DFT results

According to hybrid DFT (HSE06), BaCa₂O₇Zr₂ [Imm2] has a calculated band gap of 4.52 eV.

At the hybrid DFT (HSE06) level, Li₂C₂O₂N₈·4H₂O [P1̄] shows a calculated band gap of 4.43 eV.

According to hybrid DFT (HSE06), Br₂Cl₄Tl₂V [Immm] has a calculated band gap of 1.62 eV.

According to hybrid DFT (HSE06), half-Heusler HfRhSb [F-43m] has a calculated band gap of 1.47 eV.